Simulation summary

Crystal  Symmetry  Case  Theory  Remark  Result
magnesium tin antimonide (MgSnSb2)  P-4m2  -  r²SCAN+rVV10  -  formation energy from the elements -0.2 eV per atom
Li2ScIO6  R3  -  r²SCAN  -  magnetization M 0.0 Bohr magnetons per atom
scheelite-type BaWO4  I41/a  -  r²SCAN  -  optical permittivity ε_opt 3.27; lowest optical phonon frequency ω_opt(Γ) 62 1/cm; maximum zone-center phonon frequency with LO-TO splitting 938 1/cm
gallium aluminum nitride (Ga4AlN5)  Imm2  -  HSE  -  volume per atom 11 Å3/atom
chalcopyrite CdSiP2  -  -  r²SCAN+rVV10  -  dn_avg/dP -3.42 10⁻³ per GPa; maximum stress-optic coefficient 39.1 per TPa; max. AOFM for longitudinal acoustic waves 16.65 10⁻¹⁵ s³/kg; largest Brillouin scattering figure of merit n⁷p²/ρv 158.6 10⁻⁹ m² s/kg
barium strontium bismuth iodide (BaSr2Bi4I2)  I4/mmm  -  rev-vdW-DF2  -  volume per atom 37 Å3/atom
rubidium copper gallium fluoride (Rb2CuGaF6)  Fm-3m  -  HSE  -  volume per atom 15 Å3/atom
cesium lutetium copper bromide (Cs2LuCuBr6)  Fm-3m  -  r²SCAN  -  mass density 5.06 g/cm^3; ΔE vs. competing phases 38 meV atom⁻¹; crystal binding energy relative to isolated atoms 3.50 eV per atom
barium aluminum telluride (BaAl2Te4)  I422  -  r²SCAN+rVV10  without LO-TO splitting  top zone-centre optical mode 353 1/cm
strontium lead hafnium oxide (SrPbHf2O6)  Imm2  -  r²SCAN  -  electron effective mass 0.52 m_e
potassium barium ruthenium arsenide (KBaRu4As4)  Cmmm  -  r²SCAN  -  hyperbolic bandwidth 0.00 eV; chroma 4; CIELAB lightness 71; a* (CIE 1976 L*a*b*) 3; b* 2; minimum plasma energy over polarizations 2.18 eV
CaNiGeH  P4/nmm  wavelength: 633, thickness: 10  r²SCAN  -  chroma 14; total solar absorptance of a smooth, flat surface 51 %; visible light transmittance of a 10 nm thick film 48 %; hyperbolic bandwidth 0.75 eV